1. ZnSiSb2 [I-42d]: r²SCAN net magnetization 0.00 μB/atom
2. SrVO<sub>2</sub>N [P4mm, #99]: r²SCAN net magnetization 0.00 μB/atom
3. InCr3Se6 [R-3]: r²SCAN net magnetization 0.90 μB/atom
4. TlY(CO<sub>3</sub>)<sub>2</sub> [R-3, #148]: r²SCAN net magnetization 0.00 μB/atom
5. LaIrCd<sub>2</sub> [Cmcm, #63]: GGA-PBEsol net magnetization 0.00 μB/atom
6. Th<sub>2</sub>Pd<sub>2</sub>Se [I4/mmm, #139]: r²SCAN+rVV10 net magnetization 0.00 μB/atom
7. Sr2LaNi [P-3m1]: r²SCAN net magnetization 0.16 μB/atom
8. Dy<sub>2</sub>CCl<sub>2</sub> [P-3m1, #164]: r²SCAN+rVV10 (remark: 4f moments left out) net magnetization 0.00 μB/atom
9. Ga<sub>2</sub>SiO<sub>5</sub> [P-1, #2]: r²SCAN net magnetization 0.00 μB/atom
10. Th<sub>3</sub>Co<sub>2</sub>IrBe<sub>3</sub> [P-62m, #189]: r²SCAN net magnetization 0.00 μB/atom
11. Cs<sub>2</sub>Ni<sub>3</sub>Se<sub>4</sub> [Fmmm, #69]: r²SCAN net magnetization 0.00 μB/atom
12. KBeAs [Pnma]: HSE net magnetization 0.00 μB/atom
13. antiperovskite Rb<sub>3</sub>OBr: r²SCAN+rVV10 net magnetization 0.00 μB/atom
14. Na<sub>3</sub>LuF<sub>6</sub> [Pm, #6]: r²SCAN+rVV10 net magnetization 0.00 μB/atom
15. ZrBe2P2 [P-3m1]: r²SCAN net magnetization 0.00 μB/atom
16. ThPt<sub>2</sub>Be<sub>2</sub> [I4/mmm, #139]: r²SCAN net magnetization 0.00 μB/atom
17. ordered K<sub>0.5</sub>Li<sub>2.5</sub>Sb [R-3m, #166]: r²SCAN net magnetization 0.00 μB/atom
18. Ni<sub>5</sub>Ga<sub>6</sub> [P-3m1, #164]: r²SCAN net magnetization 0.00 μB/atom
19. Th2PoO6 [Imm2]: GGA-PBEsol net magnetization 0.00 μB/atom
20. NaAu4Ga4 [I422]: r²SCAN net magnetization 0.00 μB/atom
21. KBe4As3 [P4/mmm]: r²SCAN net magnetization 0.00 μB/atom
22. Zr<sub>4</sub>P<sub>3</sub>Te<sub>2</sub> [R-3m, #166]: GGA-PBEsol net magnetization 0.00 μB/atom
23. cubic Na3Sb [Fm-3m]: r²SCAN net magnetization 0.00 μB/atom
24. SrThO2Te [Cmcm]: HSE net magnetization 0.00 μB/atom